| Formula | Space group | observed | Functional | Remark | Result |
|---|---|---|---|---|---|
| orthorhombic EuTa$_2$WS$_6$ | No. 38 | - | DFT-r2SCAN | the magnetic order is undecided | maximum magnetic moment on an individual atom 6.80 Bohr magnetons; E(lowest non-FM order) − E(FM) 0.0 meV per magnetic atom |
| orthorhombic Cu$_6$Mn$_{13}$Ga$_5$Te$_{24}$ | No. 21 | - | r²SCAN+rVV10 | - | maximum magnetic moment on an individual atom 4.32 Bohr magnetons; saturation magnetisation μ_0M_s 0.03 T; magnitude of the spin polarisation of the Fermi-level density of states 97 %; E(lowest non-FM order) − E(FM) -83 meV per magnetic atom |
| MoSi2-type FeAl$_2$ | No. 139 | - | DFT-r2SCAN | - | maximum magnetic moment on an individual atom 0.91 Bohr magnetons; saturation magnetisation μ_0M_s 0.00 T; magnitude of the spin polarisation of the Fermi-level density of states 0.00 %; E(lowest non-FM order) − E(FM) -18 meV per magnetic atom |
| orthorhombic Ni$_2$Ir | No. 63 | - | DFT-r2SCAN | - | maximum magnetic moment on an individual atom 0.87 Bohr magnetons; saturation magnetisation μ_0M_s 0.77 T; magnitude of the spin polarisation of the Fermi-level density of states 38 %; E(lowest non-FM order) − E(FM) 51 meV per magnetic atom |
| rhombohedral Mg$_2$Mn$_3$Mo$_5$N$_{10}$ | No. 160 | - | DFT-r2SCAN | - | maximum magnetic moment on an individual atom 3.95 Bohr magnetons; saturation magnetisation μ_0M_s 0.00 T; E(lowest non-FM order) − E(FM) -159 meV per magnetic atom |
| cubic Fe$_9$Te$_8$ | No. 225 | Fe1.125Te (alloy, P4/nmm): ordered moment 2.07 μB (for Fe, average per Fe, neutron diffraction) | DFT-r2SCAN | the magnetic order is undecided | maximum magnetic moment on an individual atom 3.15 Bohr magnetons; saturation magnetisation μ_0M_s 0.00 T; magnitude of the spin polarisation of the Fermi-level density of states 0.00 % |
| FeInF5 | C2/c | - | r²SCAN+U | - | maximum magnetic moment on an individual atom 3.45 Bohr magnetons; saturation magnetisation μ_0M_s 0.00 T; E(lowest non-FM order) − E(FM) -3 meV per magnetic atom |
| monoclinic Li$_5$Zn$_2$Ni$_3$In$_5$O$_{15}$ | No. 8 | - | DFT-r2SCAN | - | maximum magnetic moment on an individual atom 1.63 Bohr magnetons; saturation magnetisation μ_0M_s 0.00 T; E(lowest non-FM order) − E(FM) -35 meV per magnetic atom |
| tetragonal CoFe$_3$S$_4$ | No. 121 | - | DFT-r2SCAN | - | maximum magnetic moment on an individual atom 3.16 Bohr magnetons; saturation magnetisation μ_0M_s 0.08 T; magnitude of the spin polarisation of the Fermi-level density of states 16 % |
| tetragonal TiTaVO$_6$ | No. 102 | - | DFT-r2SCAN | the magnetic order is undecided | maximum magnetic moment on an individual atom 1.47 Bohr magnetons; saturation magnetisation μ_0M_s 0.24 T; E(lowest non-FM order) − E(FM) -4 meV per magnetic atom |
| trigonal NaFe$_2$PtO$_4$ | No. 164 | - | r²SCAN+U | - | maximum magnetic moment on an individual atom 3.98 Bohr magnetons; saturation magnetisation μ_0M_s 0.00 T; magnitude of the spin polarisation of the Fermi-level density of states 0.00 %; E(lowest non-FM order) − E(FM) -12 meV per magnetic atom |
| CrH3 | R-3c | - | DFT-r2SCAN | - | maximum magnetic moment on an individual atom 2.18 Bohr magnetons; saturation magnetisation μ_0M_s 0.00 T; E(lowest non-FM order) − E(FM) -166 meV per magnetic atom |